{"formula": "bare Cu(111)", "case": "I atom (bonded to Zr, and to Cu of the surface; one of 2 alike) of intact adsorbed ZrI4, coverage 1.14 per nm²", "xc": "r2SCAN+rVV10", "bond length d(I-Zr) [Å]": 2.87, "I–Cu bond length to the surface [Å]": 2.70, "perpendicular height above the outermost heavy atom of the adsorbate-free substrate [Å]": 2.8}